Computed values

Crystal & Symmetry & System & Method & Remark & Result \\
\hline
amorphous indium gallium oxide with an atomic In:Ga ratio of 2:1 & - & O atom (bonded to 1 In and 3 Ga; to 1 In and 2 Ga without the defect; 2.85 Å from the defect) at interstitial H (charge -1; as H on metal; nearest metals Ga at 1.5 Å, In at 2.5 Å, Ga at 2.6 Å, Ga at 3.1 Å and In at 3.4 Å) & HSE06 on r2SCAN geometries & such values missed their lab check; a learned potential made the glass; usually not the lowest form at this charge; includes a lasting rearrangement of the glass & ¹⁷O quadrupolar coupling constant C_Q 3.90 MHz \\
Pd_Ir in the first atomic plane of stepped Ir(211) & - & - & rev-vdW-DF2 & - & Pd height above the topmost atoms of the clean surface 0.11 Å; distance of Pd from the ideal lattice position 0.12 Å; Pd–Ir nearest-neighbour distance 2.72 Å; Pd Bader charge -0.02 e; largest shift in a host atom's position 0.06 Å \\
amorphous SiO$_2$ bearing 4.1 OH groups per square nanometer & - & surface O atom (bonded to Si, and to Ta of the adsorbate; accepting an H bond from O; 0.2 Å below the adsorbate-free surface's top heavy atom; one of 2 alike) beside the adsorbed product of the step O-H* + O-Ta(NMe2)4* → (O)2Ta(NMe2)3* + HNMe2 (earlier: Ta(NMe2)5 binds at O-H and loses NMe2 as HNMe2), areal coverage of 0.69 per square nanometer & r2SCAN on r2SCAN+rVV10 geometries & one small patch, and a learned potential made the glass; the surface is metastable, as it has a lower form; the product may have lower forms & O Bader charge (ground state) -1.50 e; final-state Bader charge of O, including the core-hole charge -0.87 e; difference between the highest and lowest initial-state O 1s shifts of like atoms 0.23 eV \\
wurtzite aluminium nitride & P6$_3$mc & zirconium-yttrium pair ($\mathrm{Zr_{Al}}$–$\mathrm{Y_{Al}}$), charge -1, spin 1, about Cs symmetry, nucleus: Al with 4 N at 1.86 to 1.89 Å, 2.91 Å from the atom with the most spin, mean of 2 alike & HSE06 hybrid DFT & sensitive to the k-mesh; the sign means little, as η is near 1 & ²⁷Al nuclear quadrupole coupling constant (NQCC) -3.35 MHz; asymmetry parameter of the electric-field-gradient (EFG) tensor 0.90 \\
clean W(110) surface & - & C atom (bonded to H, 2 C and Ru, and to W of the surface) of intact adsorbed (benzene)(1,3-cyclohexadiene)ruthenium, areal coverage of 0.88 per square nanometer & r2SCAN ΔSCF on r2SCAN+rVV10 geometries & its lab check passed, but had no case like this; partly dissociated, with a bond stretched by over 18% & C 1s binding energy (referenced to the Fermi level, calibrated to one measured line) 284.43 eV \\
Ga–O bond scission in Ga(OH)$_2$(H$_2$O)–OZn(OH)(H$_2$O)$_2$ (cluster model of In-, Ga-, Zn- or Sn-based oxides like IGZO or ITO) by HF in water & - & plus 3 explicit H2O, etchant conc. 1 M, route beginning with attachment of the incoming group to the metal & PBE0-D3(BJ)/SMD//B3LYP-D4 & this method missed its lab check; includes the metal's uptake of water; the metal may hold too few waters; forms with a further bridge, which can be much lower, were left out & activation free energy from the separated reactants to the first transition state (Ga–F bond formation) at 25 °C 1.5 kJ/mol; Gibbs energy with respect to the infinitely separated reactants of the intermediate with the bond intact and a new group other than water coordinated to the metal at 25 °C -15.7 kJ/mol; Gibbs energy of the Ga–O cleavage transition state (TS2) at 25 °C measured from the reactants at infinite separation 9.5 kJ/mol \\
Ge(100)-(2×1) with one OH and one H coadsorbed on each dimer in a non-alternating arrangement along the row & - & C atom (in C5H2F6O2; bonded to H and 2 C) of reacted hexafluoroacetylacetone (enol) (turned into C5H3F6O3 (with OH from the slab, on Ge)), areal coverage of 0.78 per square nanometer & r2SCAN on r2SCAN+rVV10 geometries & other products may be lower & C Bader charge (ground state) -0.04 e; final-state Bader charge of C, including the core-hole charge -1.19 e; Bader electron gain ΔN of the adsorbate in response to core ionization (overestimates the transferred charge) 0.18 \\
6-layer stack of BN in Ab Bc Ab Ca Bc Ca stacking & - & stacking order: bottom → top, anions: uppercase & HSE06-D3(BJ) on r2SCAN+rVV10 geometries & not checked against measurements & out-of-plane potential difference (top minus bottom, in vacuum) -127.8 mV; out-of-plane 2D polarisation (positive upwards) -1.132 pC/m \\
reaction 1/2 [CoCl2]2(g) + 5/3 SiH3N(CH3)2(g) → CoSi(s) + 2/3 SiCl3N(CH3)2(g) + CH3NCH2(g) + 3 H2(g) & - & - & ωB97M(2) with measured sublimation enthalpies and rev-vdW-DF2's formation energy of the solid & the same calculation in ωB97M-V missed its lab check & 298 K reaction enthalpy -1.94 eV \\
cation-codoped polar orthorhombic ZrO$_2$ containing Ge (3.12% of cation sites) and Ti (3.12% of cation sites) & - & 0 GPa, Zr$_{30}$GeTiO$_{64}$ quasirandom supercell, single configuration & r2SCAN+rVV10 & - & ⟨δ$_{polar}$⟩ of the anions from fluorite sites 0.254 Å \\
rhodium aluminide (RhAl) & Pm-3m & vacancy-mediated migration of iridium, on the Rh sublattice, in a pair with one Rh vacancy & r2SCAN meta-GGA & not checked against measurements & vacancy–solute binding energy, positive for attraction 0.09 eV \\
gaseous AsHPh & - & name: hydrido(phenyl)arsenic & binary-encounter-Bethe (BEB) theory on G0W0 levels//ωB97X-D3(BJ) & not checked against measurements & electron energy at the peak of the ionisation cross section 66 eV \\
reaction Ru(acac)3* → Ru(CH$_3$C(O)CHC(CH$_2$)O)(acac)2* + H* on Ru(10-15) predosed with 5.9 Al per nm² & - & 1.69 nm² cell, acac: acetylacetonate & RPBE//rev-vdW-DF2 & it binds differently on the clean surface & transition-state energy relative to that on the clean surface, both referenced to the gas phase 1.24 eV \\
alpha-aluminum(III) oxide & R-3c & hydrogen-hafnium pair ($\mathrm{H_{i}}$–$\mathrm{Hf_{Al}}$), charge +1, spin 1/2, about C1 symmetry, nucleus: Al with 6 O at 1.84 to 2.01 Å, 3.49 Å from the atom with the most spin & DD-PBE0 on HSE06 geometries & this charge is never the stable one & ²⁷Al nuclear quadrupole coupling constant (NQCC) 2.98 MHz; N↑ − N↓ in the atom's Voronoi cell 0.003 electrons \\
an As dangling bond (backed by one Al, one Ga and one In) near the interface of Al2O3 on As-terminated In0.5Ga0.5As(001) & - & 1.1 Å into the In0.5Ga0.5As from interface 1, the upper As-terminated (001) face of In0.5Ga0.5As against Al2O3, total charge 0, reaction: As-H + H2O → As-OH + H2 & HSE06 hybrid DFT & one path at one site in one model; an end point may not be fully relaxed; may include a change elsewhere in the stack; not checked against measurements & reactant-state energy measured from the neutral passivated site and a gas-phase H$_2$O molecule at infinite separation 0.28 eV \\
adsorbate-free wurtzite-type ZnO(10-10) & - & Cl atom (bonded to 2 Zn of the surface; Cl-surface Zn 2.20 to 2.52 Å) of the adsorbed product of the step TiCl3* → TiCl2* + Cl* (earlier: TiCl4 dissociates at its bond to Cl), areal coverage of 0.75 per square nanometer & PBEsol ΔSCF on r2SCAN+rVV10 geometries & its lab check passed, but had no case like this; the product may have lower forms & BE(Cl 2p3/2) relative to E$_{vac}$ of the surface prior to adsorption (single-line experimental calibration) 203.92 eV \\